DFT results

a-In–Ga–Zn–O with cation ratio In:Ga:Zn = 10:1:1, In atom (bonded to 5 O; 3.16 Å from the defect) at an O vacancy (charge +2; the missing O was bonded to 3 In; nearest metals In at 1.8 Å, In at 2.4 Å, In at 2.5 Å, In at 3.2 Å and In at 3.3 Å)
functional: HSE06 on r²SCAN geometries
remark: such values missed their lab check, which had only other elements; a learned potential made the glass
¹¹⁵In C_Q: 307 MHz

a-In-Zn-O (cation ratio In:Zn = 5:1), In atom (bonded to 5 O; 3.79 Å from the defect) at an O vacancy holding one H (charge -1; as H on metal; the missing O was bonded to 4 In; nearest metals In at 2.0 Å, In at 2.2 Å, In at 2.3 Å, In at 2.4 Å and Zn at 3.3 Å)
functional: HSE06 on r²SCAN geometries
remark: such values missed their lab check, which had only other elements; a learned potential made the glass; it may ionize in a larger cell; metals trap two of the electrons, and in HSE06 such forms are almost never as stable as charge +1
¹¹⁵In C_Q: -124 MHz

a-In-Zn-O (cation ratio In:Zn = 1:2), In atom (bonded to 6 O; 2.56 Å from the defect) at interstitial H (charge -1; as a hydroxyl; nearest metals Zn at 2.3 Å, Zn at 2.5 Å, In at 2.6 Å, In at 2.6 Å and In at 2.8 Å)
functional: LAK on r²SCAN geometries
remark: such values missed their lab check, which had only other elements; a learned potential made the glass; it may ionize in a larger cell; metals trap two of the electrons, and in HSE06 such forms are almost never as stable as charge +1; includes a lasting rearrangement of the glass
¹¹⁵In C_Q: 65 MHz

amorphous In-Ga-Zn oxide (In:Ga:Zn = 2:3:1), In atom (bonded to 6 O; 3.59 Å from the defect) at an O vacancy (charge +2; the missing O was bonded to 2 In and 2 Ga; nearest metals Ga at 2.4 Å, In at 2.5 Å, Ga at 2.6 Å, In at 2.9 Å and In at 3.6 Å)
functional: DFT (r2SCAN)
remark: such values missed their lab check, which had only other elements; a learned potential made the glass; the sign means little, as η is near 1
¹¹⁵In C_Q: -195 MHz
quadrupole asymmetry parameter η: 0.92

a-In-Ga-O (cation ratio In:Ga = 1:2), In atom (bonded to 6 O; to 5 O without the defect; 2.84 Å from the defect) at interstitial H (charge -1; as a hydroxyl; nearest metals Ga at 2.3 Å, In at 2.5 Å, In at 2.5 Å, In at 2.8 Å and Ga at 3.1 Å)
functional: DFT (r2SCAN)
remark: such values missed their lab check, which had only other elements; a learned potential made the glass; metals trap two of the electrons, and in HSE06 such forms are almost never as stable as charge +1; includes a lasting rearrangement of the glass
¹¹⁵In C_Q: 69 MHz
quadrupole asymmetry parameter η: 0.87

a-In-Zn-O (cation ratio In:Zn = 2:1), In atom (bonded to 5 O; to 6 O without the defect; 2.24 Å from the defect) at an O vacancy with one H 3.8 Å away (charge -1; as H on metal; the missing O was bonded to 3 In and 1 Zn; the metals nearest to the vacant site are Zn at 1.8 Å, In at 1.8 Å, In at 2.2 Å, Zn at 2.9 Å and In at 3.2 Å)
functional: DFT (r2SCAN)
remark: such values missed their lab check, which had only other elements; a learned potential made the glass; it may ionize in a larger cell; metals trap two of the electrons, and in HSE06 such forms are almost never as stable as charge +1
¹¹⁵In C_Q: 261 MHz
quadrupole asymmetry parameter η: 0.63

InGaZnO4 quenched into the amorphous state at 3 K ps⁻¹, In atom (bonded to 5 O; 2.86 Å from the defect) at an O vacancy (charge +2; the missing O was bonded to 2 In and 1 Ga; nearest metals Ga at 2.3 Å, In at 2.5 Å, Zn at 2.6 Å, In at 2.9 Å and Zn at 3.2 Å)
functional: LAK on r²SCAN geometries
remark: such values missed their lab check, which had only other elements; a learned potential made the glass; includes a lasting rearrangement of the glass; the sign means little, as η is near 1
¹¹⁵In C_Q: -103 MHz

a-In–Ga–Zn–O with cation ratio In:Ga:Zn = 3:1:1, In atom (bonded to 6 O; 3.51 Å from the defect) at an O vacancy (charge 0; the missing O was bonded to 3 In and 1 Zn; nearest metals In at 2.0 Å, In at 2.1 Å, Zn at 2.5 Å, In at 2.7 Å and Zn at 2.9 Å)
functional: HSE06 on r²SCAN geometries
remark: such values missed their lab check, which had only other elements; a learned potential made the glass; it may ionize in a larger cell
¹¹⁵In C_Q: -127 MHz

a-In–Ga–Zn–O with cation ratio In:Ga:Zn = 3:2:1, In atom (bonded to 6 O; 2.12 Å from the defect) at an O vacancy (charge +2; the missing O was bonded to 2 In, 1 Ga and 1 Zn; nearest metals Ga at 2.0 Å, In at 2.1 Å, Zn at 2.2 Å, In at 2.2 Å and In at 3.4 Å)
functional: LAK on r²SCAN geometries
remark: such values missed their lab check, which had only other elements; a learned potential made the glass
¹¹⁵In C_Q: -185 MHz

a-In–Ga–Zn–O with cation ratio In:Ga:Zn = 2:1:3, In atom (bonded to 6 O; 2.75 Å from the defect) at interstitial H (charge -1; as a hydroxyl; nearest metals Zn at 2.5 Å, In at 2.5 Å, Zn at 2.5 Å, Zn at 2.6 Å and In at 2.7 Å)
functional: DFT (r2SCAN)
remark: such values missed their lab check, which had only other elements; a learned potential made the glass; it may ionize in a larger cell; metals trap two of the electrons, and in HSE06 such forms are almost never as stable as charge +1; the sign means little, as η is near 1
¹¹⁵In C_Q: 213 MHz
quadrupole asymmetry parameter η: 0.92

a-In-Ga-O (cation ratio In:Ga = 3:1), In atom (bonded to 5 O and 1 H; to 6 O without the defect; 2.33 Å from the defect) at an O vacancy holding one H (charge +1; as H on metal; the missing O was bonded to 2 In and 2 Ga; nearest metals Ga at 1.9 Å, In at 2.3 Å, Ga at 2.4 Å, In at 2.5 Å and Ga at 3.4 Å)
functional: DFT (r2SCAN)
remark: such values missed their lab check, which had only other elements; a learned potential made the glass; the structure isn't a minimum in HSE06; includes a lasting rearrangement of the glass
¹¹⁵In C_Q: -299 MHz
quadrupole asymmetry parameter η: 0.41

a-In-Ga-O (cation ratio In:Ga = 2:1), In atom (bonded to 6 O at 2.02 to 2.57 Å), defect-free, quenched sample 5
functional: LAK on r²SCAN geometries
remark: such values missed their lab check, which had only other elements; a learned potential made the glass
¹¹⁵In C_Q: -315 MHz

a-In–Ga–Zn–O with cation ratio In:Ga:Zn = 5:1:6, In atom (bonded to 5 O; 2.70 Å from the defect) at interstitial H (charge -1; as a hydroxyl; nearest metals Zn at 2.4 Å, Zn at 2.4 Å, In at 2.6 Å, In at 2.7 Å and Ga at 3.1 Å)
functional: DFT (r2SCAN)
remark: such values missed their lab check, which had only other elements; a learned potential made the glass; it may ionize in a larger cell; metals trap two of the electrons, and in HSE06 such forms are almost never as stable as charge +1; the sign means little, as η is near 1
¹¹⁵In C_Q: -254 MHz
quadrupole asymmetry parameter η: 1

amorphous form of In2O3, In atom (bonded to 5 O at 2.07 to 2.24 Å), defect-free, quenched sample 7
functional: LAK on r²SCAN geometries
remark: such values missed their lab check, which had only other elements; a learned potential made the glass
¹¹⁵In C_Q: 187 MHz

a-In-Zn-O (cation ratio In:Zn = 1:1), In atom (bonded to 5 O; 3.34 Å from the defect) at an O vacancy (charge +2; the missing O was bonded to 3 In and 1 Zn; nearest metals Zn at 1.8 Å, In at 2.5 Å, In at 2.7 Å, In at 2.7 Å and Zn at 3.0 Å)
functional: HSE06 on r²SCAN geometries
remark: such values missed their lab check, which had only other elements; a learned potential made the glass; includes a lasting rearrangement of the glass
¹¹⁵In C_Q: -107 MHz

a-In–Ga–Zn–O with cation ratio In:Ga:Zn = 5:1:3, In atom (neighbours O at 2.08, 2.11, 2.14, 2.17 and 2.21 Å; nearest metal Zn at 3.00 Å; 2.44 Å from the defect) at an O vacancy (charge +2; the missing O was bonded to 3 In and 1 Zn; nearest metals Zn at 2.2 Å, In at 2.4 Å, In at 2.5 Å, In at 2.6 Å and In at 3.0 Å)
functional: HSE06 on r²SCAN geometries
remark: such values missed their lab check, which had only other elements; a learned potential made the glass
¹¹⁵In C_Q: 212 MHz
quadrupole asymmetry parameter η: 0.46

amorphous In-Ga-Zn oxide (In:Ga:Zn = 1:1:4), In atom (bonded to 5 O at 2.06 to 2.24 Å), defect-free, quenched sample 5
functional: LAK on r²SCAN geometries
remark: such values missed their lab check, which had only other elements; a learned potential made the glass
¹¹⁵In C_Q: -194 MHz

a-In–Ga–Zn–O with cation ratio In:Ga:Zn = 4:1:1, In atom (bonded to 5 O; to 6 O without the defect; 2.17 Å from the defect) at an O vacancy (charge 0; the missing O was bonded to 4 In; nearest metals In at 1.8 Å, In at 2.1 Å, In at 2.2 Å, In at 2.8 Å and In at 3.5 Å)
functional: DFT (r2SCAN)
remark: such values missed their lab check, which had only other elements; a learned potential made the glass; includes a lasting rearrangement of the glass; the sign means little, as η is near 1
¹¹⁵In C_Q: -144 MHz
quadrupole asymmetry parameter η: 0.93

a-In-Ga-O (cation ratio In:Ga = 1:1), In atom (with a share of the trapped electrons; neighbours O at 2.17, 2.18, 2.18 and 2.24 Å; nearest metal Ga at 3.09 Å; 1.96 Å from the defect) at an O vacancy (charge 0; the missing O was bonded to 3 In and 1 Ga; nearest metals Ga at 1.5 Å, In at 2.0 Å, In at 2.4 Å, In at 2.5 Å and Ga at 3.5 Å)
functional: DFT (r2SCAN)
remark: such values missed their lab check, which had only other elements; a learned potential made the glass
¹¹⁵In C_Q: 316 MHz
quadrupole asymmetry parameter η: 0.11

a-In–Ga–Zn–O with cation ratio In:Ga:Zn = 2:1:2, In atom (neighbours O at 2.09, 2.18, 2.20, 2.22 and 2.33 Å; H at 1.81 Å; nearest metal Zn at 2.89 Å; 1.81 Å from the defect) at an O vacancy holding one H (charge +1; as H on metal; the missing O was bonded to 2 In and 1 Ga; nearest metals In at 2.0 Å, Ga at 2.0 Å, In at 2.1 Å, Ga at 3.2 Å and Zn at 3.6 Å)
functional: DFT (r2SCAN)
remark: such values missed their lab check, which had only other elements; a learned potential made the glass; includes a lasting rearrangement of the glass
¹¹⁵In C_Q: 243 MHz
quadrupole asymmetry parameter η: 0.34

a-In-Zn-O (cation ratio In:Zn = 1:3), In atom (bonded to 6 O; 3.65 Å from the defect) at interstitial H (charge -1; as H on metal; nearest metals Zn at 1.6 Å, Zn at 2.4 Å, Zn at 2.4 Å, Zn at 2.7 Å and Zn at 3.2 Å)
functional: HSE06 on r²SCAN geometries
remark: such values missed their lab check, which had only other elements; a learned potential made the glass; usually not the lowest form at this charge; includes a lasting rearrangement of the glass
¹¹⁵In C_Q: 196 MHz